BaFe7Sc15InS32 in Cm
functional: r2SCAN
volume: 21.3 Å³/atom

Sr4Sb6O19 in I23
functional: a learned potential, on slabs that it relaxed and DFT didn't
mean surface energy of the equilibrium shape, from slabs that a learned potential relaxed and DFT didn't: 1.50 J/m²
share of the equilibrium shape on its main form of face, from slabs that a learned potential relaxed and DFT didn't: 46 %
flatness of the equilibrium shape, from slabs that a learned potential relaxed and DFT didn't: 1
elongation of the equilibrium shape, from slabs that a learned potential relaxed and DFT didn't: 1
sphericity of the equilibrium shape, from slabs that a learned potential relaxed and DFT didn't: 0.97